DFT results

| Formula | Space group | Method | ΔE<sub>f</sub> [eV per atom] |
|---|---|---|---|
| CaLu<sub>2</sub>Po<sub>4</sub> | P2/m | r2SCAN+rVV10 | -1.31 |